Calculated properties

Crystal  Space group  Method  Remark  CBM effective mass [m0]
Cd₂Hg₂STe₃  P3m1, trigonal  DFT-HSE06  doubtful: the gap is so narrow that the bands may be inverted  0.04
MgGeAs2O8  C2/m  DFT-PBEsol  -  0.37
SrZn₂Cl₅F  Cm, monoclinic  DFT-PBEsol  -  0.56
Pb4SSe3  R3m  TASK  -  0.47
Te₂As₂S  R-3m, rhombohedral  rev-vdW-DF2  -  0.08
In3P2As  I-4m2  DFT-PBEsol  doubtful: the gap is so narrow that the bands may be inverted  0.02
InAl₃AsSb₃  Pm, monoclinic  DFT-HSE06  -  0.12
BeCu2SnTe4  I-4  DFT-r2SCAN  doubtful: the gap is so narrow that the bands may be inverted  0.19